Simulation summary

At the HSE level, vanadium on Mo's site beside O on Se's site in free-standing monolayer 2H-MoSe2 (remark: a hybrid suits the metal reservoir poorly; a lower bound, as the guest's own compounds aren't counted; not checked against measurements) shows a defect formation energy (DFE) for charge state 0 (Mo-rich, V source: bcc V, O source: O$_{2}$ gas) of -2.37 eV and a defect formation energy (DFE) for charge state 0 (Se-rich, V source: bcc V, O source: O$_{2}$ gas) of -3.53 eV.